ωB97M-V/SMD//B3LYP-D4 run on fourth intermediate in the aqueous cleavage of the Ge-N bond of GeF3-NH2 (a cluster model of the oxidised surface of a nitride of Ge) by water, 3 further explicit waters, in pure water, associative path; at this point: adduct finished: WBI of the Ge–N bond to the leaving group = 0.49, intrinsic atomic orbital (IAO) charge on the Ge center = 1.81 e, IAO atomic charge on the departing N atom = -0.74 e